{"compound": "the gas-phase dissociative ionization e⁻ + MoO2(NMe2)2 → MoO(NMe2)2⁺ + O + 2 e⁻", "method": "PBE0-D3(BJ)//ωB97X-D3(BJ)", "remark": "not checked against measurements", "thermochemical onset at 0 K [eV]": 12.73}
{"compound": "Cl⁻ production by DEA to gas-phase IrO2Cl with IrO2 as the neutral fragment", "method": "B2GP-PLYP-D3(BJ)//ωB97X-D3(BJ)", "remark": "not checked against measurements", "thermochemical onset at 0 K [eV]": 0.03}
{"compound": "gas-phase dissociative ionization e⁻ + AsHEt → AsEt + H⁺ + 2 e⁻", "method": "r²SCAN-D4//ωB97X-D3(BJ)", "remark": "not checked against measurements", "thermochemical onset at 0 K [eV]": 16.50}
{"compound": "F⁻ production by DEA to gas-phase SOF4 with SOF3 as the neutral fragment", "method": "CCSD(T)//ωB97X-D3(BJ)", "remark": "not checked against measurements", "thermochemical onset at 0 K [eV]": 0.43}
{"compound": "dissociative electron attachment to gas-phase Te(CF3) giving Te⁻ + CF3", "method": "ωB97M-V//ωB97X-D3(BJ)", "remark": "not checked against measurements", "thermochemical onset at 0 K [eV]": 0.30}
{"compound": "electron-impact ion-pair formation from gas-phase SbI2 giving SbI⁺ and I⁻", "method": "r²SCAN-D4//ωB97X-D3(BJ)", "remark": "not checked against measurements", "thermochemical onset at 0 K [eV]": 7.13}
{"compound": "gas-phase dissociative electron attachment e⁻ + Zr(NEtMe) → Zr + NEtMe⁻", "method": "CCSD(T)//ωB97X-D3(BJ)", "remark": "not checked against measurements; a ground state's spin is unsure; an atom's spin-orbit lowering may be too small", "thermochemical onset at 0 K [eV]": 2.98}
{"compound": "O⁻ production by DEA to gas-phase CrO2Cl with CrOCl as the neutral fragment", "method": "PBE0-D3(BJ)//ωB97X-D3(BJ)", "remark": "not checked against measurements", "thermochemical onset at 0 K [eV]": 2.84}
{"compound": "F⁻ production by DEA to gas-phase RuF6 with RuF5 as the neutral fragment", "method": "B2GP-PLYP-D3(BJ)//ωB97X-D3(BJ)", "remark": "not checked against measurements", "thermochemical onset at 0 K [eV]": -1.41}
{"compound": "dissociative electron attachment to gas-phase Ir(CO) giving Ir⁻ + CO", "method": "CCSD(T)//ωB97X-D3(BJ)", "remark": "not checked against measurements", "thermochemical onset at 0 K [eV]": 1.05}
{"compound": "electron-induced loss of a singly charged hydrogen cation from gas-phase TiHF2 leaving neutral TiF2 and 2 free electrons", "method": "r²SCAN-D4//ωB97X-D3(BJ)", "remark": "not checked against measurements", "thermochemical onset at 0 K [eV]": 16.36}
{"compound": "gas-phase dissociative electron attachment e⁻ + MgCpH → MgH⁻ + Cp", "method": "B2GP-PLYP-D3(BJ)//ωB97X-D3(BJ)", "remark": "not checked against measurements", "thermochemical onset at 0 K [eV]": 2.99}
{"compound": "reaction RhCl(CO)2(g) + e⁻ → RhCl(CO)⁻(g) + CO(g)", "method": "r²SCAN-D4//ωB97X-D3(BJ)", "remark": "not checked against measurements", "thermochemical onset at 0 K [eV]": -0.57}
{"compound": "electron-induced loss of a singly charged fluorine cation from gas-phase ZrF(NH2) leaving neutral Zr(NH2) and 2 free electrons", "method": "PBE0-D3(BJ)//ωB97X-D3(BJ)", "remark": "not checked against measurements; a ground state's spin is unsure", "thermochemical onset at 0 K [eV]": 24.15}
{"compound": "gas-phase dissociative ionization e⁻ + Ti(tBu)Cl3 → TiCl3⁺ + tBu + 2 e⁻", "method": "ωB97M-V//ωB97X-D3(BJ)", "remark": "not checked against measurements", "thermochemical onset at 0 K [eV]": 11.02}
{"compound": "O-atom loss on electron ionization of gaseous HSO2 (products: S(O)H⁺ + O + 2 e⁻)", "method": "CCSD(T)//ωB97X-D3(BJ)", "remark": "not checked against measurements", "thermochemical onset at 0 K [eV]": 13.64}